{"compound": "rutile titanium(IV) oxide", "system": "V_O, charge +1, spin 1/2, about Cs symmetry, nucleus: Ti with 6 O at 1.91 to 1.99 Å, 3.51 Å from the atom with the most spin", "method": "r2SCAN on HSE06 geometries", "remark": "not checked against measurements; the defect's images may have set the spin's place; its structure isn't quite that of the measured centre; the sign means little, as η is near 1", "quadrupole coupling constant eQV_zz/h for titanium-47 [MHz]": -12.2}